Relaxed structures from a DFT study of P substituting for Ni at the coincidence interface of Si-terminated NiSi2(111) with O-terminated α-quartz SiO2(0001)

They can include metastable forms and reference structures, such as a clean host or a free molecule. Learned potentials proposed many of the starting structures, and made any amorphous part.

A periodic cell (Ni36O48PSi94), relaxed in r2SCAN with the first 33 atoms held:
179
Lattice="9.52 3.2978 0 -7.616 6.5957 0 -0.1953 -0.3357 27.5296" pbc="T T T"
Si -4.753 6.442 22.61
Si -0.022 7.899 22.603
Si -1.244 3.285 22.786
Si 3.394 4.51 22.949
O 3.27 1.289 23.214
O 0.032 6.485 23.381
O -1.68 4.636 23.582
O -0.311 2.35 23.738
O 7.643 2.522 23.679
O -5.038 5.407 23.823
O 2.839 5.8 23.769
O 3.867 3.497 24.172
Si -0.934 5.776 24.534
Si 3.783 1.877 24.675
Si 0.15 2.378 25.323
Si 2.154 5.787 25.291
Si 0.15 8.963 25.319
Si -5.512 5.615 25.396
Si 5.957 5.669 25.535
Ni -1.815 7.686 25.906
Ni 2.075 1.288 26.141
Ni 4.016 4.518 26.146
Ni 0.282 4.607 26.116
Ni 2.062 7.893 26.2
Ni -1.741 1.216 26.251
Ni -3.65 4.499 26.314
Si 5.871 3.309 26.742
Si 0.188 0.184 26.756
Si 2.116 3.443 26.841
Si -1.652 3.479 26.819
Si -3.659 6.703 26.821
Si 3.953 6.721 26.774
Si 0.157 6.785 26.802
Si -1.558 8.126 0.725
Si 4.184 4.81 0.843
Si 0.409 4.879 0.846
Si -1.525 1.571 0.923
Si 2.286 1.581 0.858
Si 2.277 8.171 0.894
Si -3.388 4.887 0.962
Ni 6.091 3.723 1.637
Ni 4.2 7.022 1.635
Ni 0.381 0.478 1.691
Ni -1.483 3.764 1.712
Ni 2.286 3.766 1.718
Ni -3.435 7.077 1.705
Ni 0.355 7.079 1.674
Si 0.396 2.658 2.443
Si 4.188 2.661 2.413
Si -5.342 5.945 2.394
Si 6.109 5.941 2.399
Si -1.522 5.973 2.422
Si 2.268 5.971 2.395
Si 0.378 9.262 2.407
Si 0.36 0.459 3.999
Si 2.279 3.749 4.006
Si -1.522 3.759 4.006
Si 6.074 3.757 3.956
Si -3.439 7.043 3.992
Si 4.171 7.038 3.961
Si 0.367 7.066 3.975
Ni 4.186 2.645 4.737
Ni -5.357 5.924 4.73
Ni 2.263 5.963 4.737
Ni 6.078 5.962 4.743
Ni 0.354 9.266 4.746
Ni 0.372 2.65 4.78
Ni -1.527 5.953 4.752
Si 2.284 1.514 5.506
Si -1.563 1.572 5.533
Si -3.448 4.861 5.53
Si 0.387 4.865 5.535
Si 4.168 4.853 5.475
Si -1.538 8.145 5.521
Si 2.258 8.146 5.517
Si 0.361 2.633 7.091
Si 4.172 2.583 7.062
Si -1.498 5.956 7.079
Si 2.352 5.995 7.147
Si 0.328 9.273 7.077
Si -5.371 5.811 7.152
Si 5.968 6.018 7.164
Ni 4.158 4.73 7.724
Ni 2.272 1.483 7.771
Ni -1.58 1.581 7.829
Ni 0.409 4.84 7.823
Ni -3.369 4.93 7.815
Ni -1.536 8.127 7.825
Ni 2.15 8.171 7.788
Si 0.338 0.441 8.55
Si 2.274 3.705 8.551
Si 6.055 3.734 8.573
Si -1.538 3.769 8.562
Si 0.357 7.039 8.638
Si -3.429 7.041 8.792
Ni 4.132 6.998 8.815
Si 4.151 5.023 10.033
Si 2.307 1.53 10.062
Si -3.649 4.695 10.113
Si -1.535 1.496 10.164
Si 0.339 4.845 10.164
Si -1.57 8.127 10.177
Si 2.355 8.056 10.169
Ni 0.453 0.432 10.802
Ni 2.27 3.738 10.812
Ni 5.996 3.747 10.832
Ni -1.623 3.781 10.823
Ni 0.334 7.074 10.934
Ni 4.175 7.042 11.445
Si 4.119 2.451 11.519
Si 0.379 2.637 11.597
Si -5.211 6.017 11.553
Si 7.991 2.756 11.729
Si 2.15 5.886 11.693
Si 6.142 5.859 11.757
Si -1.571 5.984 11.76
Ni 4.042 4.659 12.466
P -3.54 7.04 12.668
Si -1.399 3.049 13.106
Si 4.035 6.646 13.667
Si 8.07 4.027 13.795
Si -0.883 5.247 13.92
Si 3.832 3.107 14.043
O 0.631 4.997 14.521
O 2.874 7.515 14.452
O -0.157 0.088 14.572
O 2.368 2.957 14.749
O 5.276 6.558 14.749
O 4.841 2.153 14.895
O 6.862 4.266 14.908
O -1.575 6.255 14.985
Si 2.202 8.659 15.399
Si 1.372 3.971 15.545
Si 6.073 5.474 15.676
Si -2.47 7.376 15.732
O 0.864 8.083 16.106
O -3.807 6.621 16.197
O 0.274 3.058 16.319
O -2.375 3.064 16.501
O -6.281 5.821 16.534
O 4.968 4.728 16.588
O 2.296 4.839 16.557
O -1.627 7.882 17.008
Si -0.995 3.254 17.326
Si -4.909 6.191 17.285
Si -0.095 8.202 17.403
Si 3.622 4.695 17.49
O -0.84 4.746 17.917
O 7.564 3.081 18.055
O -4.442 4.889 18.141
O 3.565 3.278 18.245
O 2.451 0.848 18.262
O -1.006 2.182 18.524
O 3.673 5.933 18.505
O 0.365 7.081 18.469
Si -0.279 5.732 19.079
Si 3.021 2.059 19.157
Si 7.902 4.152 19.216
Si 4.293 7.245 19.21
O 3.067 8.1 19.796
O 0.924 5.045 19.917
O 4.264 1.544 20.049
O 1.757 2.554 20.024
O -1.569 6.106 19.965
O 6.562 4.491 20.074
O -0.488 0.267 20.183
O -4.211 3.472 20.373
Si 1.121 3.758 20.886
Si -2.457 7.082 20.884
Si 2.293 9.01 20.872
Si 5.859 5.469 21.168
O -0.365 3.472 21.441
O -3.474 6.087 21.678
O 1.285 8.03 21.671
O -6.124 6.482 21.764
O -1.427 7.961 21.786
O 4.609 4.766 21.925
O 2.131 3.984 22.114
O -2.61 2.571 22.318

A periodic cell (Ni36O48PSi94), relaxed in r2SCAN with the first 33 atoms held:
179
Lattice="9.52 3.2978 0 -7.616 6.5957 0 -0.1953 -0.3357 27.5296" pbc="T T T"
Si -4.753 6.442 22.61
Si -0.022 7.899 22.603
Si -1.244 3.285 22.786
Si 3.394 4.51 22.949
O 3.27 1.289 23.214
O 0.032 6.485 23.381
O -1.68 4.636 23.582
O -0.311 2.35 23.738
O 7.643 2.522 23.679
O -5.038 5.407 23.823
O 2.839 5.8 23.769
O 3.867 3.497 24.172
Si -0.934 5.776 24.534
Si 3.783 1.877 24.675
Si 0.15 2.378 25.323
Si 2.154 5.787 25.291
Si 0.15 8.963 25.319
Si -5.512 5.615 25.396
Si 5.957 5.669 25.535
Ni -1.815 7.686 25.906
Ni 2.075 1.288 26.141
Ni 4.016 4.518 26.146
Ni 0.282 4.607 26.116
Ni 2.062 7.893 26.2
Ni -1.741 1.216 26.251
Ni -3.65 4.499 26.314
Si 5.871 3.309 26.742
Si 0.188 0.184 26.756
Si 2.116 3.443 26.841
Si -1.652 3.479 26.819
Si -3.659 6.703 26.821
Si 3.953 6.721 26.774
Si 0.157 6.785 26.802
Si -1.558 8.13 0.723
Si 4.185 4.822 0.843
Si 0.415 4.883 0.846
Si -1.53 1.579 0.927
Si 2.288 1.597 0.861
Si 2.272 8.186 0.891
Si -3.385 4.904 0.963
Ni 6.083 3.724 1.646
Ni 4.191 7.045 1.624
Ni 0.382 0.493 1.696
Ni -1.48 3.778 1.713
Ni 2.298 3.784 1.735
Ni -3.433 7.092 1.712
Ni 0.359 7.082 1.671
Si 0.403 2.676 2.449
Si -5.34 5.963 2.408
Si -1.52 5.99 2.431
Si 2.272 5.99 2.413
Si 6.098 5.958 2.377
Si 0.378 9.269 2.403
Si 4.183 2.667 2.453
Si 0.363 0.484 4.003
Si -1.517 3.782 4.005
Si 2.29 3.784 4.024
Si 6.056 3.768 3.963
Si -3.438 7.067 4.003
Si 0.367 7.081 3.975
Si 4.166 7.076 3.952
Ni 6.059 5.99 4.699
Ni 0.35 9.277 4.731
Ni 0.392 2.679 4.785
Ni 4.169 2.651 4.809
Ni -5.351 5.957 4.755
Ni -1.525 5.976 4.769
Ni 2.272 6.009 4.772
Si -1.574 1.602 5.456
Si -3.442 4.874 5.524
Si 0.398 4.894 5.542
Si 4.175 4.885 5.487
Si 2.26 8.194 5.549
Si 2.264 1.525 5.584
Si -1.53 8.165 5.55
Si 4.149 2.595 7.129
Si 0.366 2.677 7.091
Si 7.939 2.714 7.052
Si -1.48 5.99 7.095
Si 5.947 6.048 7.121
Si -5.335 5.845 7.174
Si 2.379 6.067 7.185
Ni -1.627 1.644 7.701
Ni 4.165 4.754 7.742
Ni -3.337 4.935 7.81
Ni 0.425 4.897 7.831
Ni 2.168 8.269 7.846
Ni 2.22 1.493 7.914
Ni -1.531 8.157 7.881
Si -1.513 3.782 8.532
Si 0.24 0.518 8.592
Si 2.29 3.75 8.561
Si 6.072 3.787 8.558
Si -3.417 7.036 8.661
Si 0.388 7.086 8.65
Ni 4.19 7.048 8.776
Si -1.442 1.479 10.042
Si 4.207 5.029 10.047
Si 2.559 8.055 10.15
Si 2.441 1.503 10.203
Si -3.508 4.723 10.17
Si 0.463 4.927 10.162
Si -1.451 8.16 10.261
Ni -1.393 3.661 10.774
Ni 2.34 3.739 10.815
Ni 6.122 3.807 10.821
Ni -3.282 6.932 10.949
Ni 0.549 7.176 10.939
Ni 4.291 7.063 11.37
P -6.668 6.782 11.505
Si 0.513 2.648 11.635
Si 4.239 2.581 11.615
Si -1.321 5.921 11.647
Si 2.258 5.894 11.741
Si 6.243 5.909 11.711
Si 7.992 2.744 11.788
Si -4.719 5.808 12.377
Ni 4.143 4.831 12.47
Si -1.326 3.006 13.096
Si 4.145 6.85 13.652
Si 8.083 4.043 13.836
Si 3.81 3.097 13.895
Si -0.905 5.215 13.873
O 0.584 5.051 14.549
O 2.888 7.553 14.463
O -0.149 0.122 14.627
O 2.328 3.006 14.607
O 4.716 2.012 14.721
O 5.329 6.603 14.767
O 6.823 4.239 14.881
O -1.746 6.177 14.853
Si 2.189 8.664 15.424
Si 1.378 3.982 15.494
Si -2.559 7.325 15.646
Si 6.074 5.467 15.665
O 0.826 8.071 16.058
O -3.883 6.596 16.187
O 0.309 3.048 16.294
O -2.335 3.019 16.473
O 2.317 4.821 16.514
O 4.981 4.724 16.585
O -6.343 5.795 16.612
O -1.668 7.857 16.879
Si -0.963 3.21 17.305
Si -4.942 6.162 17.311
Si -0.155 8.178 17.341
Si 3.625 4.67 17.466
O -0.841 4.693 17.924
O 7.495 3.045 18.027
O -4.45 4.851 18.137
O 3.562 3.242 18.204
O 2.449 0.812 18.303
O 0.305 7.058 18.405
O -0.983 2.117 18.485
O 3.665 5.891 18.504
Si -0.305 5.717 19.061
Si 3.016 2.054 19.156
Si 7.898 4.103 19.184
Si 4.298 7.199 19.208
O 3.08 8.044 19.819
O 0.906 5.07 19.922
O -1.597 6.106 19.937
O 1.753 2.581 20.006
O -0.477 0.205 20.124
O 4.259 1.561 20.061
O 6.587 4.459 20.08
O -4.187 3.434 20.355
Si 1.117 3.776 20.881
Si -2.462 7.083 20.878
Si 2.305 8.983 20.866
Si 5.875 5.44 21.166
O -0.365 3.477 21.44
O -3.474 6.087 21.677
O 1.291 8.025 21.681
O -6.121 6.478 21.753
O -1.421 7.952 21.776
O 4.617 4.753 21.927
O 2.131 3.993 22.107
O -2.603 2.559 22.319

A periodic cell (Ni36O48PSi94), relaxed in r2SCAN with the first 33 atoms held:
179
Lattice="9.52 3.2978 0 -7.616 6.5957 0 -0.1953 -0.3357 27.5296" pbc="T T T"
Si -4.753 6.442 22.61
Si -0.022 7.899 22.603
Si -1.244 3.285 22.786
Si 3.394 4.51 22.949
O 3.27 1.289 23.214
O 0.032 6.485 23.381
O -1.68 4.636 23.582
O -0.311 2.35 23.738
O 7.643 2.522 23.679
O -5.038 5.407 23.823
O 2.839 5.8 23.769
O 3.867 3.497 24.172
Si -0.934 5.776 24.534
Si 3.783 1.877 24.675
Si 0.15 2.378 25.323
Si 2.154 5.787 25.291
Si 0.15 8.963 25.319
Si -5.512 5.615 25.396
Si 5.957 5.669 25.535
Ni -1.815 7.686 25.906
Ni 2.075 1.288 26.141
Ni 4.016 4.518 26.146
Ni 0.282 4.607 26.116
Ni 2.062 7.893 26.2
Ni -1.741 1.216 26.251
Ni -3.65 4.499 26.314
Si 5.871 3.309 26.742
Si 0.188 0.184 26.756
Si 2.116 3.443 26.841
Si -1.652 3.479 26.819
Si -3.659 6.703 26.821
Si 3.953 6.721 26.774
Si 0.157 6.785 26.802
Si -1.547 8.148 0.718
Si 4.195 4.835 0.841
Si 0.422 4.907 0.845
Si -1.513 1.607 0.923
Si 2.296 1.612 0.857
Si 2.289 8.204 0.894
Si -3.369 4.924 0.961
Ni 6.104 3.749 1.631
Ni 4.218 7.059 1.627
Ni 0.391 0.516 1.692
Ni -1.467 3.803 1.719
Ni 2.303 3.798 1.727
Ni -3.42 7.116 1.702
Ni 0.37 7.114 1.675
Si 4.204 2.696 2.429
Si -5.325 5.986 2.387
Si -1.506 6.016 2.427
Si 2.287 6.01 2.392
Si 6.124 5.972 2.39
Si 0.391 9.301 2.412
Si 0.411 2.698 2.453
Si 6.094 3.808 3.948
Si 0.385 0.528 3.999
Si -1.494 3.825 4.011
Si 2.304 3.815 4.011
Si -3.413 7.114 3.987
Si 0.392 7.133 3.975
Si 4.203 7.105 3.951
Ni -5.325 5.999 4.717
Ni 2.298 6.041 4.729
Ni 6.105 6.008 4.726
Ni 0.398 2.719 4.802
Ni 4.208 2.709 4.768
Ni 7.996 2.742 4.755
Ni -1.504 6.032 4.764
Si -1.538 1.642 5.543
Si 2.305 1.579 5.52
Si -3.425 4.913 5.492
Si 0.426 4.949 5.516
Si 4.192 4.926 5.48
Si -1.504 8.228 5.534
Si 2.294 8.226 5.511
Si 0.419 2.727 7.106
Si 4.203 2.681 7.081
Si 7.982 2.778 7.084
Si -5.326 5.928 7.125
Si -1.468 6.081 7.078
Si 2.398 6.111 7.138
Si 5.993 6.074 7.127
Ni 4.186 4.829 7.742
Ni 2.3 1.582 7.812
Ni -3.35 4.985 7.764
Ni 0.457 4.976 7.806
Ni 2.219 8.303 7.782
Ni -1.543 1.685 7.86
Ni -1.496 8.241 7.867
Si -1.487 3.899 8.398
Si 0.38 0.536 8.582
Si 2.318 3.792 8.55
Si 6.065 3.84 8.589
Si -3.395 7.125 8.586
Si 0.426 7.188 8.624
Ni 4.154 7.097 8.833
Si -3.755 4.868 10.073
Si 0.541 5.068 10.104
Si 4.151 5.078 10.061
Si -1.559 1.426 10.166
Si 2.343 1.555 10.152
Si 2.509 8.16 10.176
Si -1.476 8.242 10.257
P -1.474 3.837 10.648
Ni 2.258 3.813 10.811
Ni 0.402 0.511 10.857
Ni 5.988 3.85 10.866
Ni -3.348 6.98 10.862
Ni 0.498 7.187 10.932
Ni 4.312 7.124 11.476
Si 4.113 2.574 11.607
Si 0.406 2.692 11.613
Si -1.374 6.037 11.669
Si 2.254 5.991 11.743
Si 7.962 2.78 11.79
Si -5.335 6.096 11.782
Si 6.202 5.914 11.853
Ni 4.044 4.791 12.472
Si -1.34 2.919 13.221
Si 4.076 6.638 13.718
Si 3.718 3.037 13.866
Si 8.069 3.981 13.905
Si -0.962 5.157 13.865
O 2.911 7.476 14.52
O -0.153 0.021 14.636
O 2.242 2.982 14.591
O 0.512 5.038 14.588
O 4.636 1.987 14.726
O -1.846 6.142 14.793
O 5.317 6.509 14.792
O 6.788 4.127 14.942
Si 1.331 3.966 15.508
Si 2.176 8.582 15.456
Si -2.617 7.29 15.629
Si 6.061 5.379 15.707
O 0.801 7.994 16.065
O -3.94 6.567 16.186
O 0.293 3.022 16.332
O -2.351 2.953 16.493
O 2.302 4.802 16.503
O 4.961 4.664 16.634
O -6.386 5.739 16.659
O -1.697 7.802 16.852
Si -0.988 3.168 17.33
Si -4.97 6.106 17.328
Si -0.191 8.13 17.335
Si 3.588 4.622 17.482
O -0.892 4.656 17.942
O 7.463 3.001 18.017
O -4.46 4.781 18.118
O 3.493 3.183 18.192
O 2.433 0.735 18.349
O 0.267 7.021 18.41
O -1.001 2.074 18.505
O 3.634 5.833 18.534
Si -0.322 5.673 19.069
Si 2.996 1.998 19.172
Si 7.89 4.043 19.184
Si 4.304 7.138 19.21
O 0.912 5.017 19.888
O 3.111 7.99 19.854
O 4.271 1.536 20.049
O 1.748 2.523 20.044
O -1.59 6.065 19.975
O -0.459 0.141 20.084
O 6.6 4.385 20.113
O -4.146 3.38 20.323
Si 1.12 3.749 20.882
Si -2.457 7.066 20.886
Si 2.321 8.95 20.868
Si 5.892 5.401 21.17
O -0.366 3.473 21.442
O -3.474 6.078 21.685
O -6.12 6.471 21.749
O 1.297 8.011 21.691
O -1.419 7.951 21.773
O 4.621 4.744 21.932
O 2.133 3.998 22.101
O -2.597 2.546 22.322

A periodic cell (Ni36O48PSi94), relaxed in r2SCAN with the first 33 atoms held:
179
Lattice="9.52 3.2978 0 -7.616 6.5957 0 -0.1953 -0.3357 27.5296" pbc="T T T"
Si -4.753 6.442 22.61
Si -0.022 7.899 22.603
Si -1.244 3.285 22.786
Si 3.394 4.51 22.949
O 3.27 1.289 23.214
O 0.032 6.485 23.381
O -1.68 4.636 23.582
O -0.311 2.35 23.738
O 7.643 2.522 23.679
O -5.038 5.407 23.823
O 2.839 5.8 23.769
O 3.867 3.497 24.172
Si -0.934 5.776 24.534
Si 3.783 1.877 24.675
Si 0.15 2.378 25.323
Si 2.154 5.787 25.291
Si 0.15 8.963 25.319
Si -5.512 5.615 25.396
Si 5.957 5.669 25.535
Ni -1.815 7.686 25.906
Ni 2.075 1.288 26.141
Ni 4.016 4.518 26.146
Ni 0.282 4.607 26.116
Ni 2.062 7.893 26.2
Ni -1.741 1.216 26.251
Ni -3.65 4.499 26.314
Si 5.871 3.309 26.742
Si 0.188 0.184 26.756
Si 2.116 3.443 26.841
Si -1.652 3.479 26.819
Si -3.659 6.703 26.821
Si 3.953 6.721 26.774
Si 0.157 6.785 26.802
Si -1.522 8.172 0.72
Si 0.448 4.934 0.846
Si 4.221 4.869 0.845
Si -1.479 1.636 0.926
Si 2.328 1.639 0.858
Si 2.318 8.237 0.892
Si -3.341 4.956 0.963
Ni 6.134 3.783 1.632
Ni 4.245 7.101 1.639
Ni 0.43 0.551 1.695
Ni -1.436 3.832 1.719
Ni 2.333 3.834 1.723
Ni -3.384 7.149 1.712
Ni 0.404 7.144 1.668
Si 4.233 2.736 2.428
Si -5.289 6.031 2.406
Si -1.467 6.047 2.423
Si 2.319 6.045 2.398
Si 6.154 6.011 2.388
Si 0.428 9.335 2.396
Si 0.45 2.734 2.454
Si 0.45 0.585 4.003
Si -1.435 3.874 4.014
Si 2.359 3.87 4.011
Si 6.148 3.866 3.951
Si -3.352 7.171 4
Si 0.454 7.182 3.969
Si 4.255 7.169 3.967
Ni 8.059 2.793 4.723
Ni 2.354 6.09 4.74
Ni 6.159 6.072 4.719
Ni 0.468 2.775 4.801
Ni 4.26 2.775 4.764
Ni -5.258 6.073 4.757
Ni -1.429 6.077 4.754
Si -1.474 1.699 5.517
Si -3.347 4.977 5.503
Si 0.489 4.997 5.547
Si 4.258 4.991 5.499
Si -1.443 8.283 5.503
Si 2.352 8.287 5.499
Si 2.372 1.658 5.569
Si 0.489 2.821 7.122
Si 4.276 2.802 7.09
Si 8.056 2.849 7.056
Si -3.421 2.889 7.141
Si -1.369 6.149 7.08
Si -5.232 6.026 7.187
Si 2.47 6.192 7.157
Ni -1.463 1.744 7.795
Ni 0.535 5.036 7.846
Ni 4.285 4.961 7.755
Ni -3.222 5.086 7.76
Ni -1.428 8.335 7.794
Ni 2.285 8.378 7.754
Ni 2.392 1.723 7.887
Si -1.414 3.944 8.534
Si 0.462 0.629 8.56
Si 2.425 3.947 8.644
Si 6.161 3.924 8.595
Si -3.294 7.221 8.626
Si 0.475 7.262 8.587
Ni 4.29 7.288 8.833
Si -1.413 1.694 10.118
Si -3.409 5.015 10.141
Si 4.291 5.308 10.075
Si 2.579 8.397 10.133
Si 0.474 5.126 10.192
Si -1.409 8.406 10.221
Si 2.533 1.781 10.253
Ni 0.572 0.696 10.797
Ni -1.434 3.928 10.752
Ni 6.09 4.023 10.849
Ni 0.532 7.37 10.824
Ni 2.457 4.093 10.934
Ni -3.196 7.2 10.867
Ni 4.351 7.472 11.416
Si 0.518 2.874 11.513
Si -3.29 2.876 11.636
Si 8.092 2.956 11.64
Si 2.327 6.358 11.621
Si -1.277 6.157 11.746
Si 4.245 2.877 11.865
Si -5.146 6.513 12.017
Si -1.301 2.989 13.004
P 2.794 4.842 13.143
Si 4.086 6.694 13.535
Si 3.095 1.71 13.705
Si 8.147 4.014 13.752
Si -0.963 5.047 13.927
O 3.068 7.635 14.431
O -0.095 0.107 14.559
O 1.913 2.469 14.575
O 5.285 6.288 14.588
O 4.25 1.369 14.796
O 6.867 4.1 14.78
O 0.387 4.816 14.829
O -2.065 5.7 14.911
Si 2.549 8.824 15.391
Si 1.262 3.622 15.531
Si 6.062 5.272 15.584
Si -2.427 7.046 15.721
O -5.683 6.159 16.136
O -1.1 7.867 16.12
O -2.4 2.88 16.41
O 2.371 4.426 16.391
O 0.247 2.784 16.49
O 5.013 4.518 16.544
O 1.497 8.263 16.474
O -3.225 6.584 17.039
Si 0.068 8.125 17.209
Si -1.098 3.039 17.361
Si 3.641 4.397 17.386
Si -4.718 6.117 17.431
O -0.993 4.517 17.991
O -4.662 4.621 18.031
O 7.327 2.862 18.059
O 3.601 2.978 18.148
O 0.197 6.869 18.196
O 3.586 5.628 18.433
O -5.238 7.19 18.519
O -1.217 1.973 18.554
Si -0.398 5.621 19.01
Si 4.26 6.915 19.149
Si 2.973 1.933 19.209
Si 7.86 3.872 19.211
O -0.345 -0.045 19.89
O 0.847 5.06 19.888
O -1.63 6.115 19.918
O 1.718 2.587 19.977
O 3.151 7.712 19.988
O 5.456 6.434 20.127
O 4.199 1.538 20.177
O 6.69 4.132 20.311
Si 2.377 8.839 20.831
Si 1.107 3.788 20.86
Si -2.469 7.055 20.912
Si 5.937 5.29 21.168
O -0.361 3.476 21.449
O -3.451 6.041 21.726
O -6.089 6.428 21.692
O 1.292 8.024 21.7
O -1.421 7.929 21.79
O 4.634 4.739 21.955
O 2.142 4.017 22.071
O -2.603 2.568 22.309

A periodic cell (Ni37O48Si94), relaxed in r2SCAN with the first 33 atoms held:
179
Lattice="9.52 3.2978 0 -7.616 6.5957 0 -0.1953 -0.3357 27.5296" pbc="T T T"
Si -4.753 6.442 22.61
Si -0.022 7.899 22.603
Si -1.244 3.285 22.786
Si 3.394 4.51 22.949
O 3.27 1.289 23.214
O 0.032 6.485 23.381
O -1.68 4.636 23.582
O -0.311 2.35 23.738
O 7.643 2.522 23.679
O -5.038 5.407 23.823
O 2.839 5.8 23.769
O 3.867 3.497 24.172
Si -0.934 5.776 24.534
Si 3.783 1.877 24.675
Si 0.15 2.378 25.323
Si 2.154 5.787 25.291
Si 0.15 8.963 25.319
Si -5.512 5.615 25.396
Si 5.957 5.669 25.535
Ni -1.815 7.686 25.906
Ni 2.075 1.288 26.141
Ni 4.016 4.518 26.146
Ni 0.282 4.607 26.116
Ni 2.062 7.893 26.2
Ni -1.741 1.216 26.251
Ni -3.65 4.499 26.314
Si 5.871 3.309 26.742
Si 0.188 0.184 26.756
Si 2.116 3.443 26.841
Si -1.652 3.479 26.819
Si -3.659 6.703 26.821
Si 3.953 6.721 26.774
Si 0.157 6.785 26.802
Si -1.523 8.166 0.721
Si 0.449 4.924 0.847
Si 4.222 4.857 0.844
Si -1.48 1.626 0.927
Si 2.323 1.632 0.857
Si 2.317 8.224 0.892
Si -3.342 4.949 0.962
Ni 6.135 3.775 1.638
Ni 4.246 7.085 1.63
Ni 0.428 0.536 1.696
Ni -1.438 3.823 1.719
Ni 2.335 3.822 1.727
Ni -3.39 7.144 1.707
Ni 0.403 7.133 1.672
Si 0.449 2.721 2.447
Si 4.237 2.726 2.438
Si -5.288 6.012 2.4
Si -1.472 6.039 2.423
Si 2.321 6.034 2.399
Si 6.154 6.001 2.394
Si 0.427 9.321 2.405
Si 0.447 0.557 4.003
Si 2.362 3.849 4.014
Si 6.151 3.849 3.96
Si -1.44 3.86 4.014
Si 4.256 7.139 3.96
Si -3.363 7.156 3.995
Si 0.448 7.162 3.974
Ni 8.057 2.768 4.737
Ni -5.261 6.03 4.742
Ni -1.45 6.067 4.75
Ni 2.354 6.068 4.74
Ni 6.16 6.058 4.732
Ni 0.465 2.752 4.785
Ni 4.268 2.757 4.779
Si 2.37 1.618 5.529
Si -1.473 1.676 5.521
Si -3.35 4.961 5.53
Si 0.471 4.979 5.516
Si 4.261 4.975 5.506
Si -1.439 8.26 5.534
Si 2.352 8.262 5.514
Si 0.483 2.783 7.103
Si 4.291 2.761 7.103
Si 8.063 2.819 7.075
Si -1.389 6.127 7.082
Si -3.419 2.867 7.161
Si -5.234 5.968 7.177
Si 2.468 6.163 7.157
Ni 2.39 1.64 7.814
Ni -1.458 1.718 7.798
Ni 4.289 4.933 7.765
Ni 0.506 5.016 7.79
Ni -3.226 5.06 7.804
Ni -1.409 8.3 7.847
Ni 2.288 8.342 7.776
Si 2.393 3.878 8.502
Si 0.466 0.591 8.575
Si -1.406 3.916 8.556
Si 6.171 3.904 8.599
Si 0.496 7.215 8.629
Si -3.297 7.197 8.652
Ni 4.298 7.258 8.855
Si -1.403 1.677 10.13
Si 0.448 5.075 10.145
Si 4.268 5.274 10.118
Si 2.5 1.704 10.18
Si -3.448 4.988 10.22
Si 2.572 8.309 10.187
Si -1.384 8.377 10.277
Ni 2.373 3.962 10.695
Ni 0.554 0.645 10.808
Ni -1.421 3.898 10.782
Ni 6.12 4.013 10.845
Ni -3.219 7.219 10.91
Ni 0.574 7.283 10.882
Ni 4.302 7.367 11.482
Si 0.558 2.84 11.553
Si 8.103 2.911 11.647
Si -3.291 2.861 11.692
Si -1.295 6.124 11.708
Si 2.369 6.066 11.675
Si 4.209 2.987 11.757
Si -5.177 6.492 12.02
Si -1.298 2.997 13.043
Ni 2.765 4.372 13.05
Si 3.101 1.814 13.627
Si 3.79 6.449 13.63
Si 8.119 4 13.752
Si -0.93 5.105 13.877
O 2.121 2.846 14.547
O 2.884 7.539 14.482
O -0.127 0.101 14.577
O 5.088 6.144 14.602
O 4.251 1.386 14.697
O 0.527 5.009 14.663
O 6.824 4.067 14.768
O -1.985 5.737 14.926
Si 2.48 8.793 15.412
Si 1.286 3.853 15.533
Si 5.99 5.217 15.571
Si -2.44 7.095 15.669
O -5.707 6.106 16.099
O -1.147 7.951 16.107
O -2.463 2.898 16.311
O 0.199 2.967 16.346
O 2.337 4.626 16.482
O 5.013 4.467 16.614
O 1.447 8.332 16.559
O -3.264 6.625 16.969
Si 0.011 8.06 17.232
Si -1.153 3.001 17.26
Si 3.628 4.441 17.448
Si -4.735 6.117 17.39
O -4.634 4.635 18.022
O 0.138 6.664 18.011
O 3.493 2.997 18.139
O -1.122 4.362 18.11
O -1.191 1.754 18.264
O 7.246 2.648 18.263
O 3.653 5.638 18.527
O -5.269 7.186 18.479
Si -0.438 5.532 18.99
Si 2.939 1.914 19.201
Si 7.812 3.844 19.193
Si 4.251 6.992 19.176
O 0.843 5.009 19.845
O -1.603 6.139 19.912
O 3.072 7.817 19.884
O -0.416 0.066 20.011
O 1.696 2.53 20.016
O 4.199 1.528 20.13
O 6.625 4.294 20.201
O -4.126 3.302 20.251
Si 2.342 8.885 20.839
Si 1.103 3.768 20.86
Si -2.464 7.068 20.898
Si 5.904 5.371 21.174
O -0.371 3.48 21.444
O -3.446 6.059 21.719
O -6.087 6.425 21.695
O 1.297 8.01 21.701
O -1.419 7.949 21.779
O 4.628 4.748 21.95
O 2.141 4.024 22.062
O -2.604 2.562 22.324
